{"compound": "CsAgCl₂", "space_group": "P4/nmm, tetragonal", "method": "r2SCAN", "lowest zone-center optical phonon frequency (negative if imaginary) [1/cm]": 29.36, "ε∞ (isotropic average)": 2.982, "orientationally averaged refractive index in the long-wavelength limit": 1.727, "optical anisotropy Δn (ne − no)": -0.033}
{"compound": "Mg3PCl3", "space_group": "Pm-3m", "method": "BEEF-vdW", "remark": "doubtful", "direction-averaged hole mass mh (harmonic mean) [m0]": 0.751}
{"compound": "HgMn₃S₂Te₂", "space_group": "R3m, rhombohedral", "system": "on the lattice of HgZn3S2Te2", "method": "r2SCAN", "N(E) within ~0.2 eV of EF [states/eV per atom]": 0.222, "spin polarization near EF [%]": -73.47, "maximum local spin moment [Bohr magnetons]": 4.430}
{"compound": "chalcopyrite CuGaS₂", "expt.": "density 4.35 g/cm³ (gallite, calculated from X-ray cell), a = 5.35, c = 10.46 Å (chalcopyrite, 298 K)", "method": "r2SCAN", "crystal density [g/cc]": 4.407, "mean nearest-neighbour (NN) spacing [Å]": 2.294, "unit-cell parameter a [Å]": 5.320, "lattice constant c [Å]": 10.51, "average distance from S to its 4 nearest neighbors [Å]": 2.294}
{"compound": "W₅Mo₄", "space_group": "I4/mmm, tetragonal", "system": "-2% biaxial strain in the (100) plane", "method": "HISS", "N(E) within ~0.2 eV of EF [states/eV per atom]": 0.319, "ΔE vs. the undeformed cell [meV per atom]": 27.72, "average in-plane stress (tensile positive) [GPa]": -14.37}
{"compound": "K₂PbF₂Cl₂", "space_group": "I4/mmm, tetragonal", "method": "SevenNet-l3i5 (machine-learned potential)", "enthalpy of formation [eV per atom]": -2.15}
{"compound": "MgAlIn₂", "space_group": "I4̄m2, tetragonal", "system": "+1.5% biaxial strain in the (001) plane", "method": "HSE06", "remark": "doubtful", "ΔE vs. the undeformed cell [meV per atom]": 3.253}
{"compound": "WOF₃", "space_group": "Cmcm, orthorhombic", "system": "+2.4% biaxial strain in the (100) plane", "method": "optB88-vdW", "V/N [Å³ per atom]": 13.2}
{"compound": "MgCd₂S₃", "space_group": "P3m1, trigonal", "system": "-3% biaxial strain in the (0001) plane, other dimensions held", "method": "HSE06", "calculated energy band gap [eV]": 2.61}
{"compound": "W₂Mo₂Si₅Ge₃", "space_group": "I4mm, tetragonal", "method": "r2SCAN", "N(E) within ~0.4 eV of EF [states/eV per atom]": 0.131, "highest zone-center phonon frequency of the computed cell [1/cm]": 413.6, "energy relative to the composition-weighted average of WMoGe₄ and WMoSi₄ in their P4/mmm forms [meV per atom]": 23.18}
{"compound": "PbSn₅Te₆", "space_group": "C2/m, monoclinic", "method": "MACE-MPA-0 (machine-learned potential)", "incompressibility [GPa]": 37}
{"compound": "InBN₂", "space_group": "P4̄m2, tetragonal", "system": "at 4.5 GPa", "method": "HSEsol", "calculated energy band gap [eV]": 2.02}